Computed values

Within MS-B86bl, P substituting for O in Y4In2O (P21/m) (1 in 4) is found to have a DOS within ~0.4 eV of EF of 0.666 states/eV per atom.